crystal & symmetry & case & functional & remark & local Arrhenius slope at 300 °C, as an activation energy, of the net-transport (not tracer) diffusivity of Re in the a direction [eV] & base-10 logarithm of the net-transport diffusion coefficient of rhenium along [100], as distinct from its tracer value, in cm²/s at 100 °C & base-10 logarithm of the net-transport diffusion coefficient of rhenium along [100], as distinct from its tracer value, in cm²/s at 300 °C & base-10 logarithm of the net-transport diffusion coefficient of rhenium along [100], as distinct from its tracer value, in cm²/s at 400 °C \\
\hline
Al6Re & Cmcm & stoichiometric crystal & RPBE + transition-state theory with r2SCAN vibrations & the same calculation in r2SCAN missed its lab check on diffusion in compounds; a lower path may exist & 3.83 & -50.6 & -32.5 & -27.5 \\